SrMn(SeO4)2 (R-3) by HSE06 => high-frequency dielectric constant ε∞ 3.03, refractive index 1.74, birefringence 0.037, reflectivity below the band gap 0.073, electronic contribution to the polarizability 15.3 Å³ per formula unit
hexagonal Y₃AlVS₇ (P6₃) by r2SCAN and HSE06 => high-frequency dielectric constant ε∞ 6.23, ionic dielectric constant 8.12, refractive index 2.50, birefringence 0.033, reflectivity below the band gap 0.183, electronic contribution to the polarizability 37.5 Å³ per formula unit